Computed values

[HSE06+D3] H3CdSI3 (P1), sheet, 1 layer (remark: doubtful): CBM depth below vacuum = 2.6 eV
[vdW-DF2] ordered W₀.₄Mo₀.₆SSe (Cm), free-standing 2D crystal, layer count 1 (remark: doubtful): CBM depth below vacuum = 4.4 eV